First-principles data

YHfSbO6 (P312) | DFT (PBEsol) | ΔH_f: -2.75 eV/atom
MnV₃Zr₂ (R3̄m, No. 166) | r2SCAN+rVV10 | DOS near E_F (about ±0.2 eV): 1.062 states/eV per atom
BaSrCl4 (P4/mmm), 1 + 1 superlattice | r2SCAN meta-GGA (remark: doubtful: two programs disagree under PBEsol) | computed band-gap energy: 5.69 eV
Ge₂SiN₄ (Imma, No. 74), ε_biax = -0.75% in the (001) plane | DFT (PBEsol) | E_strained − E_unstrained: 1.509 meV/atom | half-trace of the in-plane stress tensor (compression negative): -3.480 GPa
InAsO4 (I41/amd) | HSE06 hybrid DFT (remark: doubtful: it includes the strain energy of another functional's geometry) | ΔH_f: -1.41 eV/atom; vs observed: InAsO4 (phase not stated): formation enthalpy -233.8 kcal/mol, or -1.69 eV/atom (298 K)
Ag₂Ru₄WTa (C2/m, No. 12) | r2SCAN+SOC | ΔH_f: 0.24 eV/atom
anti-CdI2-type Ti2O (P-3m1) | HISS | frequency of the lowest Γ-point optical mode (negative values denote imaginary frequencies): 194.4 cm^-1
CuGeAsTe (R3m, No. 160) | rVV10 | DOS near E_F (about ±0.2 eV): 0.298 states/eV per atom | average v_F: 4.513 10⁵ m/s
stannite-type silver zinc tin sulfide, ε_biax = +1% in the (001) plane | DFT (PBEsol) | frequency of the lowest Γ-point optical mode (negative values denote imaginary frequencies): 46.17 cm^-1
Al₄InP₄Sb (R3m, No. 160), +3% [112̄0] uniaxial strain, lateral dimensions fixed | DFT-LDA | E_strained − E_unstrained: 8.362 meV/atom | uniaxial stress (tension positive): 3.868 GPa
Mn₄Pd₃Pt (I4/mmm, No. 139), ε_[100] = -1.2%, uniaxial | HSE06 hybrid DFT | total magnetic moment per atom: 0.00 Bohr magnetons per atom
CdPb₄S₃Se₂ (I4mm, No. 107) | PET-MAD-S 1.6 (machine-learned potential) (remark: without LO-TO splitting) | top zone-centre optical mode: 223 cm^-1
CsAcSeS (P2/m) | TASK (remark: doubtful) | electron effective mass m*: 0.59 m_0
Sr₄H₅F₃ (P4̄3m, No. 215) | PET-OMAD-S (machine-learned potential) | shear sound speed (polycrystalline): 2.659 km s⁻¹ | Debye temperature derived from elastic moduli: 349.7 K
GaMnV (I4mm, No. 107) | HSE06 hybrid DFT | frequency of the lowest Γ-point optical mode (negative values denote imaginary frequencies): 198.1 cm^-1
In₂Pd₃Sc₂ (R3̄m, No. 166) | N12 | volume: 18.8 Å^3/atom
Pd2Cd3 (P-3m1) | r2SCAN meta-GGA | DOS near E_F (about ±0.2 eV): 0.352 states/eV per atom
CuAlTi₂ (P4/mmm, No. 123) | DFT (PBEsol) | frequency of the lowest Γ-point optical mode (negative values denote imaginary frequencies): 167.8 cm^-1
AlGa₄AgTe₈ (P4̄2m, No. 111) | HSE06 hybrid DFT | frequency of the lowest Γ-point optical mode (negative values denote imaginary frequencies): 35.77 cm^-1
Zn2Si2P2SbAs (P1) | DFT (PBEsol) (remark: doubtful) | ε_∞ (isotropic average): 13.22 | long-wavelength refractive index n_∞ averaged over polarisation directions: 3.636
La2Zn4AlGa3 (C222) | r2SCAN meta-GGA | volume: 19.5 Å^3/atom
PbYO₂Cl (I4mm, No. 107) | DFT (PBEsol) | C33: 28.34 GPa | C44: 4.73 GPa | Poisson's ratio (Hill): 0.313
ZnC₂N₂S₂ (C2/m, No. 12) | HSE06 hybrid DFT | computed band-gap energy: 4.41 eV
CuAuZr₂ (Cmmm, No. 65) | HSE06 hybrid DFT | volume: 18.6 Å^3/atom